Calculated properties

tetragonal La2Ni3IrSb4 (space group No. 115) / r²SCAN / optical absorption per unit volume of a small spherical particle in water between 400 and 700 nm: 17 μm²/μm³ / optical absorption per unit volume of a small spherical particle in water between 700 and 1350 nm: 6.5 μm²/μm³
monoclinic Au2MnIn (space group No. 10) / r²SCAN / atomic volume: 18 A^3/atom